Computed values

Within LAK on r2SCAN geometries, an In atom (bonded to 4 O and 1 H; to 5 O without the defect; 2.23 Å from the defect) at an O vacancy holding one H (charge +1; as H on metal; the missing O was bonded to 2 In, 1 Ga and 1 Zn; nearest metals Ga at 1.8 Å, In at 2.2 Å, In at 2.3 Å, Zn at 2.4 Å and In at 3.6 Å) in a-InGaZnO4 obtained at a quenching rate of 270 K ps⁻¹ (remark: such values missed their lab check, which had only other elements; a learned potential made the glass; the sign means little, as η is near 1) is found to have a quadrupole coupling C_Q of ¹¹⁵In of -122 MHz.